Calculated properties

| Formula | Case | Method | Remark | Result |
|---|---|---|---|---|
| the reaction Ru(chd)* → Ru(cyclo[CH2CHCHCHCHCH])* + H* on Ru(10-11) | chd: 1,3-cyclohexadiene | optB88-vdW//rev-vdW-DF2 | the same calculation in rev-vdW-DF2 missed its lab check; the barrier may be too low, as DFT didn't follow the whole path | activation energy from the adsorbed reactant 0.62 eV |
| CH<sub>3</sub>C(CH)CH<sub>3</sub>(a) → CH<sub>3</sub>C(C)CH<sub>3</sub>(a) + H(a) on the Ni(111) facet | - | optB88-vdW//rev-vdW-DF2 | the same calculation in rev-vdW-DF2 missed its lab check | activation energy from the adsorbed reactant 0.28 eV |
| reaction Ta((CH3)3CN)(N(CH3)2)2(NH3)* → Ta((CH3)3CN)(HN(CH3)2)(N(CH3)2)(NH2)* on N-terminated ε-TaN(10-11) | - | RPBE//rev-vdW-DF2 | - | activation energy from the adsorbed reactant 0.99 eV |
| SiH<sub>2</sub>Cl_ads → SiHCl_ads + H_ads on silicon-terminated TiSi<sub>2</sub>(111) with the C54 structure | - | optB88-vdW//rev-vdW-DF2 | the same calculation in rev-vdW-DF2 missed its lab check | activation energy from the adsorbed reactant 0.25 eV |
| SiClOC(CH<sub>3</sub>)(CHC(CH<sub>3</sub>)(O))* → SiOC(CH<sub>3</sub>)(CHC(CH<sub>3</sub>)(O))* + Cl* on Si-terminated CoSi<sub>2</sub>(111) | - | RPBE//rev-vdW-DF2 | - | activation energy from the adsorbed reactant 1.16 eV |
| reaction Rh(EtCp)(chd)* → Rh(cyclo[CH2CHCHCHCHCH])(EtCp)* + H* on Rh(211) | chd: 1,3-cyclohexadiene | rev-vdW-DF2 | this method missed its lab check; further bonds break past the saddle | activation energy from the adsorbed reactant 0.55 eV; TS energy vs. gas-phase reactant -3.08 eV |
| reaction Mo((CH3)3CNH)((CH3)3CN)(NH3)* → Mo((CH3)3CNH2)((CH3)3CN)(NH2)* on Mo/N-terminated β-Mo2N(001) | - | rev-vdW-DF2 | this method missed its lab check; the program warned about an electronic state; further bonds break past the saddle | activation energy from the adsorbed reactant 1.21 eV |
| reaction Al(C2H5)(EtCp)* → Al(EtCp)* + C2H5* on Al/Ni-terminated NiAl(110) | - | RPBE//rev-vdW-DF2 | - | activation energy from the adsorbed reactant 0.26 eV |